HfZrO4 (Pc), N on O's site next to Ta on Hf's site, polar orthorhombic phase, Hf and Zr in alternate (001) planes, charge +1, spin 1/2, on the O site with 2 Hf and 1 Zr at a mean 2.11 Å, about C1 symmetry, nucleus: Ta with 1 N at 2.00 Å and 6 O at 2.01 to 2.17 Å, part of the defect, 2.0 Å from the atom with the most spin
functional: DD-PBE0 on HSE06 geometries
remark: transition-metal guests' couplings missed their lab check; this charge is never the stable one; the PAW potential made test molecules' isotropic parts too large; the isotropic part lacks core polarization
Fermi contact term of the ¹⁸¹Ta hyperfine coupling: -80.2 MHz

gas-phase dissociative ionization e⁻ + ZrF2(NMe2) → ZrF2 + NMe2⁺ (rearranged) + 2 e⁻
functional: ωB97M-V//ωB97X-D3(BJ)
remark: not checked against measurements; a ground state's spin is unsure
thermochemical reaction threshold ΔE(0 K): 9.87 eV

non-crystalline In–Ga–Zn oxide with [In]:[Ga]:[Zn] = 3:2:1, O atom (bonded to 3 In; 2.91 Å from the defect) at an O vacancy holding one H (charge -1; as H on metal; the missing O was bonded to 2 In, 1 Ga and 1 Zn; nearest metals Ga at 1.9 Å, Zn at 2.1 Å, In at 2.2 Å, In at 2.4 Å and In at 3.6 Å)
functional: HSE06 on r²SCAN geometries
remark: such values missed their lab check; a learned potential made the glass; it may ionize in a larger cell; metals trap two of the electrons, and in HSE06 such forms are almost never as stable as charge +1
¹⁷O quadrupolar coupling constant C_Q: 5.73 MHz

non-crystalline In–Ga–Zn oxide with [In]:[Ga]:[Zn] = 1:4:1, Zn atom (bonded to 4 O; 3.61 Å from the defect) at an O vacancy holding two H (charge 0; as two H on metals; the missing O was bonded to 2 Ga and 1 Zn; nearest metals Ga at 1.8 Å, Ga at 2.4 Å, Zn at 2.6 Å, Ga at 3.0 Å and Ga at 3.6 Å)
functional: LAK on r²SCAN geometries
remark: such values missed their lab check; a learned potential made the glass; includes a lasting rearrangement of the glass
⁶⁷Zn quadrupolar coupling constant C_Q: -21.7 MHz

single Hf atom adsorbed at the B step edge (triangular microfacet) of Ir(111)
functional: r²SCAN+rVV10
remark: this method missed its lab check on barriers; the program warned about an electronic state
upper-terrace surface diffusion activation energy, hop mechanism: 0.432 eV
hop barrier for an adatom attached at the step's foot, moving along the step: 0.680 eV
downhill hopping barrier across the step, from the upper edge: 0.951 eV
additional step-edge barrier for hopping down, taken as descent saddle energy minus terrace saddle energy: 0.653 eV
E_a for step descent by exchange (initial state at the upper step edge): 0.666 eV
Ehrlich–Schwoebel barrier for exchange (step-descent saddle energy minus terrace saddle energy): 0.368 eV

zero-bias MIM junction of FE HfO2(111) (Pca2_1) with Ru(0001) on both sides, 6 cation planes thick, hcp Ru strained to fit the film, abrupt single-domain model, polarization counted from cubic fluorite, with 1 O removed for each outermost cation at its top interface
functional: LDA on r²SCAN+rVV10 geometries
remark: not checked against measurements; such voltages were far off in lab checks, mostly with the wrong sign
built-in potential difference at zero D field (electron SBH, top minus bottom): -0.33 V

AlN(10-10), with one OH on each top Al and one H on each top N, band of the bend of OH bonded to Al and Hf (the lower in wavenumber of 2 such; one mode per cell) at the reacting site after the step O-H* + Hf(NMe2)4 → O-Hf(NMe2)3* + HNMe2, 0.9 nm² cell
functional: r²SCAN+rVV10
remark: noisy force constants; the product may have lower forms; less sure, as it couples to atoms that were held
ν̃_harm: 597 cm-1
harmonic band position after H → D exchange: 429 cm-1

aqueous-phase Ge–O bond scission by HF + H3O⁺ in the GeO2 model cluster Ge(OGeH3)2(OH)-OGeH3, 3 additional explicit water molecules, 1 M preassociated etchant, associative pathway
functional: PBE0-D3(BJ)/SMD//B3LYP-D4
remark: this method missed its lab check
overall free-energy barrier ΔG‡ (25 °C, largest climb from the reactants or any earlier minimum): 35.8 kJ/mol
log₁₀(k_TST/s⁻¹) per bond (25 °C, [preassociated etchant] = 1 M): 6.5